Simulation summary

According to optB88-vdW, orthorhombic W₃Ag(010) (space group Immm, no. 71) (8.8 Å film) has a calculated band gap of 0.00 eV.
According to r²SCAN+D3(BJ), tetragonal CuSn₃O₄ (space group I4mm, no. 107) has a ΔE_f of -1.19 eV/atom.
At the r2SCAN meta-GGA level, the neutral scandium vacancy (VSc) in tetragonal ScZrSi (space group P4/nmm, no. 129) (24-atom cell) shows an average displacement of first-nearest-neighbor atoms away from the defect site of 0.097 Å and a maximum host-atom displacement of 0.099 Å.
According to HSE06 hybrid DFT, B substituting for N in Zr6CN (space group P-31c) (1 in 4) has a near-Fermi-level density of states (DOS, window half-width ≈ 0.4 eV) of 0.684 states/eV per atom.